DFT results

formula; symmetry; case; functional; remark; result
trirutile nickel tantalate; -; -; r²SCAN+rVV10; doubtful: it includes the strain energy of another functional's geometry; heat of formation -2.7 eV per atom
Ba₂BiTaO₆; R-3; biaxially strained by +1% in the (10-10) plane; PBEsol; without LO-TO splitting; highest optical phonon frequency at Γ 755 cm-1
MgCoO₂; P4/mmm; -; LDA; "not the ground state; doubtful"; min. optical phonon freq. at Γ (imag. as negative) 208.3 cm-1
Li₂MgBr₄; Cmmm; +1.5% shear deformation between [100] and [001]; HSE06; -; "average nearest-neighbor distance 2.685 Å; minimum first-shell distance around Li 2.730 Å; maximum first-shell bond length around lithium 2.772 Å"